Calculated properties

| Crystal | Symmetry | Case | Functional | Remark | Result |
|---|---|---|---|---|---|
| In2CaP2 | No. 194 | point defect H_i | r2SCAN with HSE06 band edges | further charges may be stable | transition level above valence band (+1/-1) 0.46 eV; transition level below conduction band (+1/-1) 0.66 eV |
| AlZnSbTe | No. 160 | point defect Sb_Te | r2SCAN+rVV10 with HSE06 band edges | - | transition level above valence band (0/-1) 0.05 eV; transition level below conduction band (0/-1) 2.00 eV |
| CuPt-ordered Ga0.5Al0.5As | No. 160 | point defect Vac_Al | hybrid DFT (HSE06) | further charges may be stable | transition level above valence band (+1/-1) 0.59 eV; transition level below conduction band (+1/-1) 1.12 eV; transition level above valence band (-1/-2) 0.89 eV; transition level below conduction band (-1/-2) 0.82 eV; transition level above valence band (-2/-3) 1.13 eV; transition level below conduction band (-2/-3) 0.58 eV |
| Ta4Ba5O15 | No. 164 | point defect Vac_Ba, crystallographic site 1a located at 0, 0, 0 | r2SCAN with HSE06 band edges | - | transition level above valence band (-1/-2) 0.98 eV; transition level below conduction band (-1/-2) 3.54 eV |
| argyrodite Ag8GeS6 | - | point defect Cl_S, crystallographic site 4a located at 0.12, 0.27, -0.01 | hybrid DFT (HSE06) | - | transition level above valence band (+1/0) 1.52 eV; transition level below conduction band (+1/0) 0.01 eV |
| alpha-aluminum(III) oxide | - | Ga_Al-Ca_Al associate | hybrid DFT (HSE06) | - | transition level above valence band (+2/+1) 0.32 eV; transition level below conduction band (+2/+1) 7.79 eV; transition level above valence band (+1/0) 0.62 eV; transition level below conduction band (+1/0) 7.48 eV; transition level above valence band (0/-1) 1.04 eV; transition level below conduction band (0/-1) 7.07 eV |
| monoclinic indium(II) selenide | No. 12 | point defect Vac_In | hybrid DFT (HSE06) | further charges may be stable | transition level above valence band (+3/+1) 0.16 eV; transition level below conduction band (+3/+1) 1.41 eV; transition level above valence band (+1/-1) 0.47 eV; transition level below conduction band (+1/-1) 1.11 eV; transition level above valence band (-1/-2) 0.80 eV; transition level below conduction band (-1/-2) 0.77 eV |
| ordered In0.75Al0.25Sb | No. 121 | point defect Sn_In, 4d site at (0, 0.5, 0.25) | hybrid DFT (HSE06) | - | transition level above valence band (+1/0) 0.83 eV; transition level below conduction band (+1/0) 0.00 eV |
| tetraindium triselenide (In4Se3) | No. 58 | point defect As_Se, 4g (0.35, 0.1, 0) | r2SCAN+rVV10 with HSE06 band edges | - | transition level above valence band (0/-1) 0.01 eV; transition level below conduction band (0/-1) 0.59 eV |
| PbHgP14 | No. 62 | point defect S_P, 8d: 0.14, 0.05, 0.14 | r2SCAN with HSE06 band edges | further charges may be stable | transition level above valence band (+1/-1) 1.52 eV; transition level below conduction band (+1/-1) 0.52 eV |
| KNd(SO4)2·H2O | No. 14 | point defect K_i | hybrid DFT (HSE06) | further charges may be stable; 4f levels left out | transition level above valence band (+1/0) 6.65 eV; transition level below conduction band (+1/0) 0.88 eV |
| ordered InAs0.25P0.75 | No. 215 | point defect C_P | r2SCAN+rVV10 with HSE06 band edges | - | transition level above valence band (0/-1) 0.04 eV; transition level below conduction band (0/-1) 1.10 eV |